First-principles data

When polar orthorhombic HfO2 (space group Pca2_1) with 12.5% of the cations replaced by Gd and 12.5% by Nb (stress-free, one quasi-random Hf24Gd4Nb4O64 cell, uniform polarization reversal with oxygen crossing the cation planes, through Pbcm) is calculated with DFT (LDA) (remark: the same calculation in r2SCAN+rVV10 missed its lab check; real films switch at far lower fields), the forward-switching intrinsic Ec, from the steepest gradient of the energy–polarization path is 16.8 MV/cm and the ideal coercive field from the steepest point of the switching energy profile, backward is 17.5 MV/cm.
We ran r2SCAN+rVV10 on a substrate-free Hf0.5Zr0.5O2 film with a thickness of 8 cation layers, cut parallel to the (101) plane of the polar Pca21 crystal (polar axis c, Hf and Zr in alternate planes, with 3 × (O replaced by NH) on each face per 37 Å² cell) (remark: not checked against measurements; it may have no barrier to the lower form; only metastable) and found that its interlayer relaxation between cation layers 1 and 2 relative to the bulk (numbered from the positive polar surface) is -8.1 %, its interlayer relaxation between cation layers 2 and 3 relative to the bulk (numbered from the positive polar surface) is -5.5 %, its interlayer relaxation between cation layers 3 and 4 relative to the bulk (numbered from the positive polar surface) is 0.7 %, its interlayer relaxation between cation layers 4 and 5 relative to the bulk (numbered from the positive polar surface) is 1.5 %, its interlayer relaxation between cation layers 5 and 6 relative to the bulk (numbered from the positive polar surface) is 0.6 % and its interlayer relaxation between cation layers 6 and 7 relative to the bulk (numbered from the positive polar surface) is 6.3 %.
We ran r2SCAN-D4//ωB97X-D3(BJ) on the gas-phase dissociative ionization e⁻ + Ta(NtBu)(NEt2)2 → Ta(NEt2)2⁺ (rearranged) + NtBu + 2 e⁻ (remark: not checked against measurements; a ground state's spin is unsure) and found that its Eth (thermochemical, 0 K) is 11.28 eV.
When the gas-phase dissociative ionization e⁻ + GaMe(NCO) → Ga(NCO)⁺ + CH3 + 2 e⁻ is calculated with ωB97M-V//ωB97X-D3(BJ) (remark: not checked against measurements), the Eth (thermochemical, 0 K) is 10.74 eV.
We ran rev-vdW-DF2 on RuF* → Ru* + F* on O-precovered Ru(0001) (11.8 O/nm²) (1.02 nm² cell) (remark: this method puts whole depositions too far uphill; the products may have a lower form, or attract) and found that its surface reaction energy ΔE, each adsorbate in its own cell is 1.08 eV.
When a substitutional B impurity (B_Si) in diamond cubic Si (Fd-3m, #227) (charge -1) is calculated with DFT-r2SCAN, the isotropic on-site force constant of B is 13.0 eV/Å².
We ran harmonic transition-state theory on r2SCAN+rVV10//rev-vdW-DF2 on HF* → F* + H* on F-precovered Ir(211) (14.6 F atoms/nm²) (1.09 nm² cell) (remark: the same calculation in rev-vdW-DF2 missed its lab check on clean surfaces' barriers; the layer has a lower arrangement that the search missed; the layer rearranges into a higher form than its reference, and a lower one may exist; only an estimate, as no saddle converged) and found that its log10 of the probability of reaction per impinging gas molecule at 300 °C, provided the layer does not block it is -11.1.
We ran ωB97M-V//ωB97X-D3(BJ) on gaseous ReO(OMe) (name: methoxooxorhenium) (remark: the singlet is spin-contaminated, so the true gap is probably about twice this) and found that its relative electronic energy of the singlet (triplet = 0) is 0.37 eV.
When Te replacing O (Te_O) in monoclinic HfO2 (P2_1/c, #14) (in its lowest form at each charge) is calculated with DD-r2SCAN (remark: not checked against measurements), the (-/0) CTL above the VBM is 5.92 eV, the pressure dependence of the (0/-1) level above EV, d(ET − EV)/dP is 23 meV/GPa and the d(EC − ET)/dp, 0/-1 level is -15 meV/GPa.
When B on C's site in 4H-SiC (P63mc) (4H polytype, quasi-cubic (k) C site, neutral, 1 unpaired electron, 1e20 defects/cm³, averaged over directions) is calculated with PBEsol (partly with r2SCAN force constants) + T-matrix and Boltzmann transport (remark: the same calculation in r2SCAN missed its lab check; leaves out scattering by the defect's spin or reorientation; rough, as its electronic state depends on the k-points; the force constants are rough; sensitive to a small gap between the defect's levels), the κ_lat(200 K) is 386 W/(m K), the κ_lat(400 K) is 169 W/(m K) and the κ_lat(600 K) is 113 W/(m K).
We ran optB88-vdW//rev-vdW-DF2 on the reaction Mo((CH3)3CN)2(N(CH3)2)2* → Mo(CH3C(CH2)(CH3)N)((CH3)3CN)(N(CH3)2)2* + H* on Mo(111) (remark: this method puts whole depositions too far uphill) and found that its surface reaction energy ΔE, each adsorbate in its own cell is -0.27 eV.
When the substitutional Ru-Ru pair on Al sites in Al (Fm-3m, #225) (108-site supercell) is calculated with PBEsol on rescaled r2SCAN geometries (remark: not checked against measurements; takes r2SCAN's k-mesh correction, which is too large for this functional; the interaction reaches far, so further shells and periodic images may matter; may not be converged with the k-mesh; only an order of magnitude, with no vibrational entropy), the log10 of the equilibrium association constant K = [XY]/([X][Y]) in dilute solution at 100 °C (pair and free-solute concentrations per host atom) is 3.9 and the log10 of the equilibrium association constant K = [XY]/([X][Y]) in dilute solution at 400 °C (pair and free-solute concentrations per host atom) is 2.7.
We ran DFT-r2SCAN on an O vacancy close to the o-Hf0.5Zr0.5O2(100)/a-SiO2 heterointerface (4.5 Å into the orthorhombic Hf0.5Zr0.5O2 from interface 2, at a site bonded to 1 Hf + 2 Zr, Fermi level at the VBM of orthorhombic Hf0.5Zr0.5O2, against O2 molecules) (remark: one site in one model; not checked against measurements) and found that its E_form(q = +2) is 0.76 eV, its E_form(q = +1) is 3.49 eV, its E_form(q = 0) is 6.76 eV, its E_form(q = -1) is 11.00 eV and its E_form(q = -2) is 15.31 eV.
We ran DFT-r2SCAN on an In atom (with a share of the trapped electrons; neighbours O at 2.07, 2.18, 2.22, 2.31 and 2.48 Å; nearest metal In at 2.87 Å; 4.16 Å from the defect) at interstitial H (charge -1; as a hydroxyl; nearest metals Zn at 2.5 Å, Ga at 2.5 Å, In at 2.7 Å, In at 2.8 Å and Ga at 3.0 Å) in amorphous In-Ga-Zn-O (In:Ga:Zn = 3:2:1) (remark: such values missed their lab check, which had only other elements; a learned potential made the glass; metals trap two of the electrons, and in HSE06 such forms are almost never as stable as charge +1) and found that its indium-115 quadrupolar coupling C_Q is -268 MHz and its EFG tensor asymmetry is 0.79.
When CH3CNHCH2(ads) → CH3CNCH2(ads) + H(ads) on NiSi(111) with mixed Ni/Si termination is calculated with RPBE//rev-vdW-DF2, the intrinsic activation energy of the surface step, from the adsorbed reactant is 1.34 eV.
When a substitutional Cr impurity (Cr_Ge) in diamond-cubic Ge (Fd-3m, #227) (net spin 3 μB at charge -1 and 4 μB at charge -2) is calculated with HISS (remark: this level is far from its measurements; such values missed their lab check), the free-to-bound emission linewidth at 0 K (electron capture in charge state -1) is 0.06 eV.
When a surface Ru atom (bonded to H, 6 Al and 4 Ru, and to Al of the adsorbate; 0.1 Å above the adsorbate-free surface's top heavy atom) beside intact adsorbed AlHMe2 on pristine RuAl (110) facet (coverage 1.00 per nm²) is calculated with r2SCAN ΔSCF on r2SCAN+rVV10 geometries (remark: its lab check passed, but had no case like this; partly dissociated, with a bond stretched by over 18%; at best metastable, as a reacted form is lower), the Ru 3d5/2 binding energy shift relative to the substrate peak is 0.29 eV, the Ru 3d5/2 core-level shift excluding final-state screening, relative to the same line of the substrate is 0.25 eV and the final-state component of the Ru 3d5/2 CLS (referenced to the substrate line) is 0.04 eV.
When the gas-phase DEA reaction MnOF2 + e⁻ → MnF2⁻ + O is calculated with CCSD(T)//ωB97X-D3(BJ) (remark: not checked against measurements; some of this molecule's thresholds have a large triples correction; spin-contaminated), the Eth (thermochemical, 0 K) is 1.63 eV.
When an O atom (bonded to W) of intact adsorbed WOCl4 on amorphous Al2O3 surface with OH at an areal density of 7.2 nm⁻² (coverage 0.90 per nm²) is calculated with r2SCAN on r2SCAN+rVV10 geometries (remark: one small patch, and a learned potential made the glass; the surface is metastable, as it has a lower form; a bond of the surface opens), the Bader atomic charge q(O) in the electronic ground state is -0.73 e.
When Pt diffusing interstitially in HfN (Fm-3m, #225) is calculated with DFT-r2SCAN, the Bader atomic charge of platinum in the transition-state configuration is -0.38 e, the μ(Pt) at the transition state is 0.0 μB, the transition-state relaxation volume is 29.7 Å^3, the shortest Pt-N interatomic distance at the saddle point is 2.13 Å and the shortest Pt-Hf interatomic distance at the saddle point is 2.32 Å.
When the gas-phase reaction AlMe2(OiPr) + HF → AlMeF(OiPr) + CH4 is calculated with transition-state theory on PBE0-D3(BJ) (remark: not checked against measurements; the reactants first form a complex; the barrier from the reactants' complex may be much higher), the decadic logarithm of the rate per molecule (s⁻¹) at T = 200 °C with 100 Pa of the co-reactant is 5.0, the decadic logarithm of the rate per molecule (s⁻¹) at T = 300 °C with 100 Pa of the co-reactant is 4.6 and the decadic logarithm of the rate per molecule (s⁻¹) at T = 400 °C with 100 Pa of the co-reactant is 4.3.
When the reaction OctPO3H2 → C8H18O3P* + H* (by O-H scission, opening one of the surface's Si-N bonds; OctPO3H2 = octylphosphonic acid) on amorphous Si3N4 with surface densities of 4.3 NH2 and 4.3 NH per nm² (2.33 nm² cell) is calculated with HSE06-D3(BJ)//r2SCAN+rVV10 (remark: r2SCAN+rVV10 missed its lab check on barriers; a higher saddle may lie on the way; its edge-sharing tetrahedra may be unusually reactive; one patch of a glass that a learned potential made; the slab has a lower form), the transition-state energy relative to the adsorbed state is 0.23 eV, the energy of the transition state with respect to the separated reactants is -1.82 eV and the greatest barrier out of a local minimum on the reaction path is 0.22 eV.
When aqueous C2H10N2²⁺ (singlet, protonated at amine N ×2; ligand, in any protonation state: ethylenediamine) is calculated with ωB97M-V/SMD//B3LYP-D4 with no outer waters, the IAO charge on the most negative donor atom is -0.45 e and the intrinsic atomic orbital (IAO) charge of the most positive hydrogen is 0.400 e.
When the aqueous reaction HF + [BF3(OH)]⁻ → [BF4]⁻ + H2O (undissociated molecules at 1 mol/L in pure water, no explicit solvent) is calculated with DLPNO-CCSD(T)/CBS//B3LYP-D4 plus ωB97M-V/SMD solvation (remark: ωB97M-V favors borates' fluorination far too much, to judge by measurements; the continuum hydrates HF too weakly), the Gibbs free energy change for the reaction at 25 °C is -50.0 kJ/mol.